Simulation summary

CdV2O6 (cadmium metavanadate) in #12 (temperature: 300) was studied in Boltzmann equation in PET-MAD, on a structure that the potential relaxed and DFT didn't, where its mean lattice thermal conductivity at 300 K by the Boltzmann equation in a learned potential equals 4.00 W/(m K), its lattice thermal conductivity in its best direction at 300 K by the Boltzmann equation in a learned potential equals 6.51 W/(m K), its lattice thermal conductivity in its worst direction at 300 K by the Boltzmann equation in a learned potential equals 2.39 W/(m K), its ratio of the best direction's lattice thermal conductivity to the worst's at 300 K by the Boltzmann equation in a learned potential equals 2.72, its mean lattice thermal conductivity with one isotope of each element at 300 K by the Boltzmann equation in a learned potential equals 4.01 W/(m K) and its mean width of the phonons, as a share of their frequency, at 300 K by the Boltzmann equation in a learned potential equals 3.43 %.
Mg2TeSe in P-4m2 (temperature: 300) was studied in Boltzmann equation in PET-MAD, on a structure that the potential relaxed and DFT didn't, where its mean lattice thermal conductivity at 300 K by the Boltzmann equation in a learned potential equals 14.72 W/(m K), its lattice thermal conductivity in its best direction at 300 K by the Boltzmann equation in a learned potential equals 15.47 W/(m K), its lattice thermal conductivity in its worst direction at 300 K by the Boltzmann equation in a learned potential equals 13.21 W/(m K), its ratio of the best direction's lattice thermal conductivity to the worst's at 300 K by the Boltzmann equation in a learned potential equals 1.17, its mean lattice thermal conductivity with one isotope of each element at 300 K by the Boltzmann equation in a learned potential equals 15.74 W/(m K) and its mean width of the phonons, as a share of their frequency, at 300 K by the Boltzmann equation in a learned potential equals 0.61 %.
Ba5Ge2W2O15 in #164 (temperature: 300) was studied in Boltzmann equation in PET-MAD, on a structure that the potential relaxed and DFT didn't, where its mean lattice thermal conductivity at 300 K by the Boltzmann equation in a learned potential equals 2.07 W/(m K), its lattice thermal conductivity in its best direction at 300 K by the Boltzmann equation in a learned potential equals 2.39 W/(m K), its lattice thermal conductivity in its worst direction at 300 K by the Boltzmann equation in a learned potential equals 1.44 W/(m K), its ratio of the best direction's lattice thermal conductivity to the worst's at 300 K by the Boltzmann equation in a learned potential equals 1.66, its mean lattice thermal conductivity with one isotope of each element at 300 K by the Boltzmann equation in a learned potential equals 2.08 W/(m K) and its mean width of the phonons, as a share of their frequency, at 300 K by the Boltzmann equation in a learned potential equals 6.55 %.
CuHgZnGaTe4 in Pc (temperature: 300) was studied in Boltzmann equation in PET-MAD, on a structure that the potential relaxed and DFT didn't, where its mean lattice thermal conductivity at 300 K by the Boltzmann equation in a learned potential equals 2.71 W/(m K), its lattice thermal conductivity in its best direction at 300 K by the Boltzmann equation in a learned potential equals 2.92 W/(m K), its lattice thermal conductivity in its worst direction at 300 K by the Boltzmann equation in a learned potential equals 2.46 W/(m K), its ratio of the best direction's lattice thermal conductivity to the worst's at 300 K by the Boltzmann equation in a learned potential equals 1.19, its mean lattice thermal conductivity with one isotope of each element at 300 K by the Boltzmann equation in a learned potential equals 2.73 W/(m K) and its mean width of the phonons, as a share of their frequency, at 300 K by the Boltzmann equation in a learned potential equals 1.68 %.
Y3Cu3O7 in #176 (temperature: 300) was studied in Boltzmann equation in PET-OMat, on a structure that the potential relaxed and DFT didn't, where its mean lattice thermal conductivity at 300 K by the Boltzmann equation in a learned potential equals 6.43 W/(m K), its lattice thermal conductivity in its best direction at 300 K by the Boltzmann equation in a learned potential equals 6.70 W/(m K), its lattice thermal conductivity in its worst direction at 300 K by the Boltzmann equation in a learned potential equals 5.89 W/(m K), its ratio of the best direction's lattice thermal conductivity to the worst's at 300 K by the Boltzmann equation in a learned potential equals 1.14, its mean lattice thermal conductivity with one isotope of each element at 300 K by the Boltzmann equation in a learned potential equals 6.49 W/(m K) and its mean width of the phonons, as a share of their frequency, at 300 K by the Boltzmann equation in a learned potential equals 3.53 %.
Within Boltzmann equation in PET-OMat, on a structure that the potential relaxed and DFT didn't, FeGeO3F in #38 (temperature: 300, grain: 20) is found to have a mean lattice thermal conductivity at 300 K by the Boltzmann equation in a learned potential of 17.59 W/(m K), a lattice thermal conductivity in its best direction at 300 K by the Boltzmann equation in a learned potential of 31.87 W/(m K), a lattice thermal conductivity in its worst direction at 300 K by the Boltzmann equation in a learned potential of 6.91 W/(m K), a ratio of the best direction's lattice thermal conductivity to the worst's at 300 K by the Boltzmann equation in a learned potential of 4.61, a mean lattice thermal conductivity with one isotope of each element at 300 K by the Boltzmann equation in a learned potential of 17.89 W/(m K) and a mean width of the phonons, as a share of their frequency, at 300 K by the Boltzmann equation in a learned potential of 1.31 %.
Within Boltzmann equation in PET-MAD, on a structure that the potential relaxed and DFT didn't, YGeAsO6 in #149 (temperature: 300) is found to have a mean lattice thermal conductivity at 300 K by the Boltzmann equation in a learned potential of 15.44 W/(m K), a lattice thermal conductivity in its best direction at 300 K by the Boltzmann equation in a learned potential of 16.86 W/(m K), a lattice thermal conductivity in its worst direction at 300 K by the Boltzmann equation in a learned potential of 12.59 W/(m K), a ratio of the best direction's lattice thermal conductivity to the worst's at 300 K by the Boltzmann equation in a learned potential of 1.34, a mean lattice thermal conductivity with one isotope of each element at 300 K by the Boltzmann equation in a learned potential of 15.58 W/(m K) and a mean width of the phonons, as a share of their frequency, at 300 K by the Boltzmann equation in a learned potential of 0.95 %.
Within Boltzmann equation in PET-MAD, on a structure that the potential relaxed and DFT didn't, HgAs2 in P21/c (temperature: 300) is found to have a mean lattice thermal conductivity at 300 K by the Boltzmann equation in a learned potential of 0.51 W/(m K), a mean lattice thermal conductivity with one isotope of each element at 300 K by the Boltzmann equation in a learned potential of 0.51 W/(m K), a mean width of the phonons, as a share of their frequency, at 300 K by the Boltzmann equation in a learned potential of 4.54 %, a share of the lattice thermal conductivity that is tunnelling between modes at 300 K by the Boltzmann equation in a learned potential of 16.70 %, a share of the heat-carrying phonons' scattering that is by four-phonon collisions at 300 K by the Boltzmann equation in a learned potential of 22.4 % and a free path beyond which half of the heat is carried at 300 K by the Boltzmann equation in a learned potential of 22.6 nm.